When a (100) slab of Cs₄RhO₄ [I4/m, #87] (8.6 Å film) is calculated with DFT (r2SCAN) (remark: not the ground state), the highest spin moment of any atom is 1.444 Bohr magnetons.

When CoTeBr [Pmmn, #59] is calculated with vdW-DF, the highest spin moment of any atom is 0.000 Bohr magnetons.

When a substitutional Fe impurity at the Si site (Fe_Si) in Sn₆SiO₈ [F4̄3m, #216] (1 in 4) is calculated with r²SCAN+rVV10, the highest spin moment of any atom is 3.801 Bohr magnetons.

When Rb₂LiDyBr₆ [P4/mmm, #123] is calculated with r²SCANh, the highest spin moment of any atom is 4.856 Bohr magnetons.

When the neutral Sn self-interstitial (Snᵢ) in TiSnPt₂S₈ [P3m1, #156] (36-atom cell) is calculated with optB88-vdW, the highest spin moment of any atom is 0.000 Bohr magnetons.

When a substitutional Al impurity at the B site (Al_B) in SrCu₂B₂O₆ [I4/mcm, #140] (1 in 8) is calculated with DFT (PBEsol) (remark: not the ground state), the highest spin moment of any atom is 0.616 Bohr magnetons.

We ran vdW-DF-C09 on the (110) surface of MnAlSi [I4mm] (8.5 Å film) and found that its highest spin moment of any atom is 2.016 Bohr magnetons.

When a (101̄0) slab of Ba₃MnSb₂O₆ [P3̄m1, #164] (10.0 Å film) is calculated with DFT (PBEsol), the highest spin moment of any atom is 3.810 Bohr magnetons.